{"formula": "SnTa2S2Se4", "sg": "P3m1", "xc": "r2SCAN+D3(BJ)", "ΔEf [eV per atom]": -0.7}